DFT results

At the harmonic transition-state theory on r2SCAN+rVV10//rev-vdW-DF2 level, MoCl₄* + B* → MoCl₃* + BCl* over Mo(110) at an B precoverage of 23.2 per nm² (A = 1.12 nm²) (remark: the same calculation in rev-vdW-DF2 missed its lab check on clean surfaces' barriers; an adsorbed state may be short-lived; the barrier may be too high, as the path starts above the reactants' lowest state; may be too fast, as any rise to the separated fragments isn't counted) shows a base-10 logarithm of the per-site forward rate constant in s⁻¹ at 200 °C and unit coverages of 0.4, a base-10 logarithm of the per-site forward rate constant in s⁻¹ at 300 °C and unit coverages of 2.6 and a base-10 logarithm of the per-site forward rate constant in s⁻¹ at 400 °C and unit coverages of 4.2. According to r2SCAN+rVV10, a shorted SrRuO₃(001)/PbTiO₃(001)/SrRuO₃(001) MFM stack (tetragonal P4mm ferroelectric, SrO electrode termination) (25 cation planes thick, ending in TiO2, cubic perovskite SrRuO3 strained to fit the film, abrupt single-domain model, planes counted from the interface that the polarization points away from) (remark: not checked against measurements) has an avg. cation Bader charge, cation plane no. 7 of 2.31 e, an avg. cation Bader charge, cation plane no. 8 of 1.44 e, an avg. cation Bader charge, cation plane no. 9 of 2.31 e, an avg. cation Bader charge, cation plane no. 10 of 1.44 e, an avg. cation Bader charge, cation plane no. 11 of 2.31 e and an avg. cation Bader charge, cation plane no. 12 of 1.44 e. At the r²SCAN level, a beryllium substitutional in hcp Ti (remark: the same calculation in PBEsol missed its lab check) shows a lowest eigenvalue of the elastic dipole tensor (positive for lattice expansion) of -6.2 eV, a second-largest principal component of the elastic dipole tensor (positive if the defect expands the lattice) of -6.1 eV and a highest principal component of the elastic dipole tensor, P_max (positive for expansion of the host) of -6.1 eV. According to scalar-relativistic LDA, a single gas-phase pair of neutral Ca and Bi atoms (state: lowest found, energy reference: free atoms) (remark: not checked against measurements) has an E_int at R = 0.7 Å of 760.1 eV, an E_int at R = 0.8 Å of 466.6 eV, an E_int at R = 0.9 Å of 299.7 eV and an E_int at R = 1 Å of 198.8 eV. According to HSE06 on r2SCAN geometries, an O atom (bonded to 1 In and 2 Ga; 2.42 Å from the defect) at interstitial H (charge -1; as H on metal; nearest metals Zn at 1.6 Å, In at 2.2 Å, Ga at 2.2 Å, Ga at 3.3 Å and Zn at 3.6 Å) in In-Ga-Zn oxide (amorphous, 1:2:1 metal atomic ratio) (remark: such values missed their lab check; a learned potential made the glass; usually not the lowest form at this charge; includes a lasting rearrangement of the glass) has a ¹⁷O quadrupole coupling constant (C_Q) of 4.46 MHz. According to HISS, the complex formed by a bismuth substitutional and a single vacancy in Ge (μ_tot(q = 0) = 1 μB, μ_tot(q = -1) = 2 μB) (remark: the spin is unsure; this method missed its lab check) has a (0/-) level relative to the valence band maximum of 0.34 eV and a (0/-) level's depth below the conduction band minimum of 0.72 eV. According to ωB97X-D3(BJ), gaseous Ni(EtCp)(OH) (name: (ethylcyclopentadienyl)(hydroxo)nickel) has a min. Ni-C distance (centre to ligand) of 2.148 Å, a largest Ni–C separation between centre and ligand of 2.177 Å, a d(Ni–O) of 1.764 Å and a EtCp-Ni-O angle of 164 degrees. According to HISS, Pb on Hf's site in monoclinic HfO2 (P21/c) (net spin 1 μB at charge +1 and 0 μB at charge 0) (remark: the host itself traps this carrier about as well; this method missed its lab check) has a (+/0) level relative to the valence band maximum of 0.70 eV and a (+/0) level's depth below the conduction band minimum of 5.88 eV.